Computed values

amorphous In-Ga-Zn-O (In:Ga:Zn = 5:1:3), O atom (bonded to 3 In and 1 Zn; 3.06 Å from the defect) at an O vacancy (charge +2; the missing O was bonded to 2 In and 1 Ga; nearest metals In at 1.4 Å, In at 2.5 Å, Zn at 2.9 Å, Ga at 3.0 Å and Zn at 3.3 Å) by DFT (r2SCAN) (remark: not checked against measurements; a learned potential made the glass; includes a lasting rearrangement of the glass; without the cell's charged background, about 0.2 eV higher per unit of positive charge; with the core hole its sign may differ) -> initial-state ΔBE(O 1s) vs. the O mean in the defect-free film -0.17 eV, change in the atom's initial-state O 1s binding energy on introducing the defect -0.42 eV
polar orthorhombic hafnium dioxide (space group Pca2_1), Ti-H pair (Ti_Hf–H_i), charge -2, spin 1/2, about C1 symmetry, nucleus: Hf with 7 O at 2.02 to 2.30 Å, 3.72 Å from the atom with the most spin by PBEsol on HSE06 geometries (remark: hardly checked against measurements for such a metal; the electron may be partly the host's own; the isotropic part lacks core polarization) -> ¹⁷⁷Hf isotropic hyperfine parameter a_iso 5.41 MHz, axial part (A∥ − A_iso)/2 of the ¹⁷⁷Hf hyperfine tensor 0.19 MHz
bilayer of GaSe-type Ga2SSe (S-Ga-Ga-Se from the bottom) on GaSe in AbbA CbbC stacking, stacking written from the bottom layer up, anion sites capitalized, lattice mismatch fully accommodated by strain by HSE06 on r2SCAN+rVV10 geometries (remark: not checked against measurements) -> computed band gap 2.5 eV
bare (110) surface of rutile GeO2, etch step CHF3(g) → CHF2 (on 1 O) + F (on 1 Ge) (CHF3 breaking its C-F bond), in-plane cell area of 1.07 nm² by rev-vdW-DF2//r2SCAN+rVV10 (remark: not checked against measurements; sensitive to the slab's thickness) -> energy change on adsorption of the intact reactant (negative if bound) -0.49 eV, ΔE (separated reactants → product) -1.39 eV
hydroxylated α-cristobalite SiO2(101) (single silanols, 4.9 OH/nm²), reaction O-H* + TiCp(NMe2)3 → O-Ti(C5H5)(NMe2)2* + HNMe2 (first ligand exchange), simulation cell of area 1.63 nm² by HSE06-D3(BJ)//r2SCAN+rVV10 with a ωB97M-V cluster correction (remark: r2SCAN+rVV10 missed its lab check on barriers; a barrierless path may exist; a higher saddle may lie on the way; the saddle covers only a later part of the step) -> activation energy measured from the first image of the path 0.25 eV, ΔE‡ relative to separated reactants -1.10 eV
SiH3OCH3(ads) → CH3O(ads) + SiH3(ads) on ZrSi2(021) (Si termination, axis order c < a < b) by rev-vdW-DF2 (remark: not checked against measurements) -> reaction energy at infinite separation of the adsorbed species -1.23 eV
clean Ir(111), surface Ir atom (bonded to 9 Ir, and to C of the adsorbate; level with the adsorbate-free surface's top heavy atom; one of 4 alike) beside the adsorbed product of the step CCTBA → CO* + C11H10Co2O5* (CCTBA dissociates at its Co-C bond), adsorbate coverage of 0.98 per nm² by r2SCAN on r2SCAN+rVV10 geometries (remark: the product may have lower forms) -> Ir Bader charge (ground state) 0.03 e, Bader charge of Ir with the core hole (hole charge included) -0.13 e, spread of initial-state Ir 4f7/2 binding-energy shifts over like sites (maximum minus minimum) 0.27 eV
cubic Ni3Al (trinickel aluminide) (space group Pm-3m), I in an interstitial position (I_i), lowest-energy site, I referenced to HI with H2 as by-product by PBEsol on rescaled r2SCAN geometries (remark: not checked against measurements; run without spin, though r2SCAN would give the crystal moments; the lowest interstitial has a host atom off its site, which may take a high barrier to reach; in the undisturbed crystal it would dissolve less, bind to vacancies much more strongly and perhaps move faster; the small cell strains the interstitial, raising its energy) -> dissolution energy neglecting zero-point vibrations 5.87 eV, zero-point-corrected dissolution energy (zero-point term from r²SCAN) 5.89 eV
amorphous InZnO_x (In/Zn = 2/1), O atom (bonded to 1 In and 3 Zn; 2.98 Å from the defect) at an O vacancy holding one H (charge +1; as H on metal; the missing O was bonded to 1 In and 2 Zn; nearest metals Zn at 1.9 Å, In at 1.9 Å, Zn at 2.4 Å, In at 3.4 Å and In at 3.5 Å) by DFT (r2SCAN) (remark: not checked against measurements; a learned potential made the glass; without the cell's charged background, about 0.2 eV higher per unit of positive charge; with the core hole its sign may differ) -> initial-state ΔBE(O 1s) vs. the O mean in the defect-free film 0.61 eV, change in the atom's initial-state O 1s binding energy on introducing the defect 0.10 eV
the gas-phase protolysis RhCp(CO)2 + CH3C(O)OH → Rh(CH3C(O)O)(CO)2 + CpH by r2SCAN-D4//ωB97X-D3(BJ) (remark: the same calculation in ωB97M-V missed its lab check on transition metals' reaction enthalpies) -> enthalpy of reaction at 298 K 53.4 kJ mol⁻¹
vapor-phase oxidative addition (OA) step Rh(CH2CHCH2)(CO)2 + CH3OH → RhH(CH2CHCH2)(CH3O)(CO)2 by CCSD(T)//ωB97X-D3(BJ) (remark: the same calculation in ωB97M-V missed its lab check on activation energies; its basis overbinds saddles with such heavy atoms, so the barrier is probably too low) -> enthalpy barrier at 298 K with respect to the free reactants on the singlet potential energy surface 158.0 kJ mol⁻¹
amorphous In-Ga-Zn-O (In:Ga:Zn = 4:2:3), O atom (bonded to 1 In and 2 Zn; 2.68 Å from the defect) at an O vacancy holding one H (charge -1; as H on metal; the missing O was bonded to 2 In and 2 Zn; nearest metals In at 1.7 Å, In at 2.1 Å, Zn at 2.3 Å, Zn at 2.3 Å and In at 3.2 Å) by HSE06 on r2SCAN geometries (remark: such values missed their lab check; a learned potential made the glass; metals trap two of the electrons, and in HSE06 such forms are almost never as stable as charge +1) -> ¹⁷O quadrupole coupling C_Q (eQV_zz/h) 4.72 MHz
cubic ordered AlSb0.125As0.875 (space group F-43m), Cu dopant on an Al site (Cu_Al), ordered alloy, 16e site, 3 As + 1 Sb neighbours at a mean 2.49 Å, most favourable growth conditions, Δμ_Cu = -0.09 eV and Δμ_Al = -0.54 eV relative to the elements by r2SCAN with HSE06 band edges + a polaron self-interaction correction (remark: not checked against measurements) -> formation energy in the -1 charge state with the Fermi level at the valence band maximum 2.46 eV
amorphous In-Ga-Zn-O (In:Ga:Zn = 1:3:6), Zn atom (with a share of the trapped electrons; neighbours O at 1.91 and 1.91 Å; nearest metal Ga at 2.45 Å; 1.52 Å from the defect) at an O vacancy (charge 0; the missing O was bonded to 1 Ga and 3 Zn; nearest metals Zn at 1.5 Å, Ga at 1.6 Å, Zn at 2.0 Å, Zn at 2.7 Å and Zn at 3.5 Å) by LAK on r2SCAN geometries (remark: such values missed their lab check; a learned potential made the glass) -> ⁶⁷Zn quadrupolar coupling constant C_Q 50.8 MHz, quadrupolar asymmetry 0.30
SiO2/Si(001) interface, Si dangling bond (backed by three Si, a model of the Pb1 centre) with Sb in place of the Si (charge 0; 0.3 Å into the Si from the interface; nearest its centre are Sb at 0.0 Å, Si at 2.6 Å and Si at 2.6 Å) in a stack by PBEsol on HSE06 geometries (remark: atoms' shifts narrowly missed their lab check; one small model of the interface) -> defect-induced initial-state Si 2p binding-energy shift averaged over 2 atoms 2.6 Å from the defect center (lower-valued of 2 site types at that distance) 0.11 eV, defect-induced Si 2p XPS binding energy shift in the initial-state approximation for the one atom of the higher-valued of 2 types located 2.6 Å from the center of the defect 0.16 eV, initial-state contribution to the defect-induced O 1s binding-energy shift ΔEB, averaged over 2 atoms at a distance of 3.4 Å from the defect center 0.03 eV, defect-induced initial-state O 1s core-level shift for one atom 3.5 Å from the defect center 0.03 eV, initial-state contribution to the defect-induced O 1s binding-energy shift ΔEB, averaged over 2 atoms at a distance of 3.6 Å from the defect center 0.04 eV, defect-induced initial-state O 1s core-level shift for one atom 3.7 Å from the defect center 0.05 eV
reaction Ru(dmbd)(CO)3* → Ru(dmbd)(CO)2* + CO* on Ru(10-15) precovered with 5.9 NH per nm², 1.69 nm² cell, dmbd: 2,3-dimethylbutadiene by RPBE//rev-vdW-DF2 (remark: the layer rearranges into a higher form than its reference, and a lower one may exist; an adsorbed state may be short-lived; the barrier may be far too high, as the path may not begin at the reactant's lowest pose; the search may have missed a lower arrangement of the layer; the barrier may be far too high, as the top wasn't joined to the reactant; no saddle, as the path falls straight to the products) -> maximum energy along the proposed reaction path, relative to the adsorbed reactant 0.14 eV
hexagonal Zr (zirconium) (space group P6_3/mmc), pure shear stress on the (0001) plane in the [2-1-10] direction by RPBE (remark: the same calculation in r2SCAN missed its lab check) -> theoretical shear strength at the first true-stress peak 3.13 GPa
reaction Hf(CH3)2(Cp)* → Hf(CH3)2* + (Cp)* on Hf/N-terminated HfN(100) by RPBE//rev-vdW-DF2 (remark: a much lower path may exist; no saddle, and the path may rise further) -> maximum energy along the proposed reaction path, relative to the adsorbed reactant 2.01 eV
hexagonal TaSi2 (tantalum disilicide) (space group P6_222), freestanding 1.18-nm-diameter nanowire oriented along the [2-1-10] direction, 36 atoms per unit cell, composition Ta12Si24 by RPBE on rescaled r2SCAN geometries (remark: not checked against measurements; partly reconstructed from the ideal cut) -> formation energy per atom relative to the parent bulk crystal at 0 K 0.665 eV/atom, excess energy normalized by the nominal surface area at 0 K 2.13 J m-2
the gas-phase ligand exchange TiI4 + GeH4 → TiHI3 + GeH3I by CCSD(T)//ωB97X-D3(BJ) (remark: not checked against measurements) -> enthalpy of reaction at 298 K 106.8 kJ mol⁻¹
normal Si–Si bond carrying 2 additional H atoms close to the interface of Si4O5N2 on Si(001), d_int = 0.1 Å (in a-Si4O5N2, from interface #2) by HISS (remark: one site in one model; a lower state of another sort isn't counted; not checked against measurements) -> E_bind(2 H) referenced to free atoms, positive for binding, q = 0 for both initial and final states 4.00 eV, Eb relative to 2 isolated H atoms (Eb > 0 if bound), EF at the valence band maximum of Si 4.00 eV, energy released on binding 2 free H atoms, EF at mid-gap of Si 4.00 eV, binding energy relative to 2 atomic H (positive if bound), EF = E_VBM + Eg of Si 4.00 eV
clean Si(001)-2×1, reaction B(CH3)3(g) → B(CH3)2* + CH3* (dissociative adsorption; the two halves go to the two atoms of one dimer) at whichever two nearby dimer atoms give the lowest path (bare Si and bare Si), 2.36 nm² cell by HSE06-D3(BJ)//r2SCAN+rVV10 (remark: not checked against measurements) -> energy change on reactant adsorption (adsorbed minus separated) -0.69 eV, product energy relative to the isolated reactants -2.20 eV
amorphous AlOF, ligand transfer F* + AlCl3 → Cl* + AlFCl2, which hands Cl to a top Al atom (originally bonded to 4 F and 2 O), 1.39 nm² cell by r2SCAN+rVV10 (remark: this method missed its lab check on barriers; a higher saddle may lie on the way; one site of one small amorphous model; the saddle covers only part of the step; the saddle may be that of another motion; the starting site has a lower form) -> Ea from the adsorbed state 1.19 eV, energy of the transition state relative to the isolated reactants -0.63 eV, reverse activation barrier relative to the adsorbed products 1.06 eV
clean Mo(110), band of the in-plane vibration of H bonded to three Mo (mixed with the up-and-down vibration of H bonded to three Mo; the higher in wavenumber of 2 such; one mode per cell) at the reacting site before the step OMe* + H* → MeOH (earlier: MeOH dissociates at a bond to H), simulation cell of 1.1 nm² by DFT (PBEsol) (remark: not checked against measurements) -> IR band intensity per simulation cell (electric field along the surface normal) 0.3 km/mol